Crystal & Symmetry & Functional & Remark & me* [m_e] \\
\hline
CsSnAlF6 & P1 & HSE06 & - & 0.93 \\
Ga2SSe2 & I41md & r2SCAN+D4 & - & 0.24 \\
monoclinic Cu3In2ScO6 & C2/m & SG4 & - & 0.62 \\
orthorhombic Zn2Cd3SSe4 & Imm2 & vdW-DF2 & doubtful: the gap is so narrow that the bands may be inverted & 0.04 \\
GeBiO2I & I4mm & AM05 & - & 0.29 \\
tetragonal Ta2AsPO10 & P-4m2 & r2SCAN & - & 0.85 \\
Mg2Cd2STe3 & Pmm2 & rVV10+SOC & - & 0.11 \\
rhombohedral Ir4As4Se3S & R3 & PBEsol & - & 0.58 \\
PbTiF6 & Fm-3m & vdW-DF-cx & - & 3.27 \\
triclinic LiAgIn2Se3Te & P1 & r2SCAN & - & 0.15 \\
triclinic Sn4RuP4 & P1 & LAK & - & 0.30 \\
trigonal Li2BaCaAs2 & P-3m1 & PBEsol & - & 0.42 \\
monoclinic HgIn2TeSe3 & Cm & r2SCAN+D3(BJ) & - & 0.12 \\
orthorhombic CdIn2SiAs2P2 & Fmm2 & r2SCAN & - & 0.08 \\
trigonal LuGeTe3 & P-31m & LDA+U & - & 0.33 \\
monoclinic BaSr3I4Br4 & Pm & rev-vdW-DF2 & - & 0.49 \\
triclinic W3Te2S4 & P1 & rVV10 & - & 0.71 \\
triclinic SnZrI5Cl & P1 & HSE06 & - & 0.49 \\
monoclinic CsNO2 & Cm & PBEsol & doubtful & 6.73 \\
half-Heusler HfPtGe & - & LDA (VWN) & - & 0.26 \\
tetragonal Al3P2As & I-4m2 & PBEsol & doubtful & 0.32 \\
tetragonal B2NP & P-4m2 & LDA & - & 0.25 \\
monoclinic InAlSSe & Pm & rVV10 & - & 0.15 \\
HfZrPt2S6Se2 & Cm & revTPSS & doubtful & 0.57 \\
rhombohedral SnAs2Te4 & R-3m & r2SCAN & doubtful: the gap is so narrow that the bands may be inverted & 0.05 \\
monoclinic K2PBr5 & C2 & LDA & doubtful & 0.85 \\
rhombohedral Mg2CdZn2S5 & R3m & HSE06 & - & 0.22 \\
orthorhombic Ag2HgSnS2Te2 & Fmm2 & HISS+SOC & - & 0.12 \\
monoclinic BeZnCd2S2Se2 & Pm & r2SCAN & - & 0.18 \\
tetragonal LiSr2AgO4 & P4/mmm & r2SCAN & - & 1.09 \\
orthorhombic Rb2Na2TiSe4 & C222 & PBEsol & doubtful & 1.74 \\
tetragonal Sr3PbTe4 & P4/mmm & TM & - & 0.18 \\